Simulation summary

Calculations on Mo thermal ALD process MoF5/NH3/H2 on Mo(110) (doses: 10 Pa for 2 s then 100 Pa for 10 s then 100 Pa for 10 s, with 5 s purges) with a mean-field microkinetic model on optB88-vdW//rev-vdW-DF2 (worse than guessing on published processes) (remark: this model missed its lab check; self-limited growth, with solid Mo2N favoured; growth that counts as self-limited may still rise with the dose) yield a net Mo growth per cycle at 400 °C of 2.4 atoms/nm².